Task: estimate the DFT-PBEsol result for a neutral Mn vacancy in MnS (R-3m) (28-atom cell) (remark: doubtful: the moment doesn't fit the electron count, so bands are partly filled on this k-mesh).
Answer: total magnetic moment per cell 4.17 μB and max. atomic spin moment m$_{s}$ 4.016 μB

Task: estimate the DFT-PBEsol result for the α-Ge$_{2}$Mo(100) surface (9.5 Å thick layer).
Answer: specific surface energy 2.1 J m⁻²